Ga-Zn-O in the amorphous phase (Ga:Zn at. ratio 1:2), Ga atom (neighbours O at 1.89, 1.91, 1.95, 1.98 and 1.99 Å; nearest metal Zn at 2.76 Å; 4.26 Å from the defect) at an O vacancy holding one H (charge 0; as H on metal; the missing O was bonded to 1 Ga and 3 Zn; nearest metals Ga at 2.0 Å, Zn at 2.0 Å, Zn at 2.3 Å, Zn at 2.4 Å and Ga at 3.6 Å) by DFT (r2SCAN) (remark: not checked against measurements; a learned potential made the glass; this method's Ga and In couplings were 30 to 70% too small in two measured radicals; the isotropic part lacks core polarization; this form is never the stable one in HSE06) → isotropic ⁶⁹Ga hyperfine coupling 38.8 MHz, principal ⁶⁹Ga hyperfine value (smallest in size) 37.1 MHz, principal ⁶⁹Ga hyperfine value (middle in size) 37.5 MHz, principal ⁶⁹Ga hyperfine value (largest in size) 41.7 MHz